We ran DD-RSH-CAM on Ba-site Au in tetragonal barium titanium oxide in P4mm (remark: the perfect host is probably unstable at 0 K; this charge state isn't settled) and found that its d$_{min}$(Au–O), q = +3 is 1.98 Å and its Au off-site displacement, q = +3 is 1.46 Å.